crystal; space group; system; method; result
trigonal ordered Sn0.25Si0.75; P-3m1; -0.5% isotropic strain within the (10-10) plane; PET-OMat-S (machine-learned potential); volume 23.8 Å³/atom
orthorhombic Sr3Ru2SnO9; Cmmm; +1.5% isotropic strain within the (001) plane; DFT (PBEsol); net magnetic moment 0.26 μB/atom